Q: What does GGA-PBEsol give for Ti3TaGe2 (I4mm)?
A: The lowest optical phonon frequency at Γ (imaginary shown as negative) is 105.9 cm-1.

Q: What does PET-OMat-S (machine-learned potential) give for NiPdGe (P4/nmm) (uniaxially strained by +1.5% along [110], zero transverse strain)?
A: The lowest optical phonon frequency at Γ (imaginary shown as negative) is 89.25 cm-1.

Q: What does N12-SX give for zinc-blende ZnSe?
A: The calculated band gap is 2.49 eV.
As measured, ZnSe (F-43m) has a band gap of 2.7 eV (bulk).

Q: What does GGA-PBEsol give for ZnBeTe2 (Cm)?
A: The ε∞ (isotropic average) is 8.263 and the zero-frequency electronic refractive index (directional average) is 2.874.

Q: What does r²SCAN give for CdSiBi2 (I-42d) (remark: without LO-TO splitting)?
A: The top zone-centre optical mode is 298 cm-1.

Task: estimate the TM result for Ir2RuW (Amm2).
Answer: DOS within ~0.2 eV of EF 0.411 states/eV per atom

Task: estimate the PET-MAD-S 1.6 (machine-learned potential) result for beta-LiAl (Fd-3m) (+0.75% biaxial strain in the (110) plane).
Answer: volume 16.1 Å³ per atom

Task: estimate the HSE03 result for CuCo2Nb (Fm-3m) (at the lattice parameters of NbCo2Al).
Answer: magnetic moment 0.92 μ_B/atom

Q: What does r²SCAN give for Cu2BeCl4 (I-42m)?
A: The E_form is -1.03 eV per atom.

Q: What does PBEsol+U give for Gd2N (R-3m)?
A: The volume is 21.3 Å³ per atom.

Q: What does r²SCAN give for Ba2Sb2O5 (P21/c)?
A: The static dielectric constant ε0 is 57.4.

Q: What does MACE-MPA-0 (machine-learned potential) give for Cu2CaSe2 (P-3m1)?
A: The C11 is 109.3 GPa, the C12 is 44.84 GPa, the C13 is 34.92 GPa, the C33 is 110.4 GPa and the C44 is -2.22 GPa.